Computed values

Mo2NbZr3N6 (#8) was studied in r²SCAN, where its min. Mo–1NN distance equals 2.204 Å and its d_max from Mo to its first coordination shell equals 2.376 Å.